Simulation summary

crystal & space group & method & formation energy from the elements [eV/atom] \\
\hline
Ti$_2$Te & I4/mmm & AM05 & -0.48 \\
Sr$_4$ZnAu & P4/mmm & LDA & -0.24 \\